Calculated properties

| formula | symmetry | system | method | enthalpy of formation [eV per atom] | expt. |
|---|---|---|---|---|---|
| Cd2TeS | P3m1, no. 156 | - | r²SCAN+rVV10 | -0.6 | - |
| Ba3MoN3 | R-3, no. 148 | - | r²SCAN | -0.9 | - |
| Y4SbTe3 | Cmmm | - | r²SCAN | -1.5 | - |
| Pb2CdBr6 | P-3, no. 147 | - | r²SCAN+rVV10 | -1.0 | - |
| YFe2Ge2 | I4/mmm, no. 139 | - | r²SCAN | -0.5 | - |
| PdVTe5 | Cmcm, no. 63 | NM calculation | r²SCAN+rVV10 | -0.3 | - |
| HfTa3C4 | Pm-3m, no. 221 | - | r²SCAN | -0.8 | - |
| ZnMoO4 | P2/c | - | r²SCAN+U | -1.9 | ZnMoO4 (P-1): formation enthalpy -1139.7 kJ/mol |
| ScF3 | Pm-3m | - | r²SCAN+rVV10 | -4.3 | formation enthalpy -1629.2 kJ/mol (298 K) |
| V3PdCu | P4/nmm, no. 129 | - | r²SCAN | -0.1 | - |
| ZrTeS | P21/m | - | r²SCAN+rVV10 | -1.4 | - |
| Ag3PbP7 | P21/m, no. 11 | - | r²SCAN | -0.1 | - |